Simulation summary

At the MACE-MPA-0 (machine-learned potential) level, Ag2InYBa2S2Se4 (C2/m, no. 12) (remark: doubtful: the cell and its end members may not have kept one structure) shows an energy of mixing from BaYAgSSe2 and BaInAgSSe2 in the Cmcm structure of -7.297 meV/atom.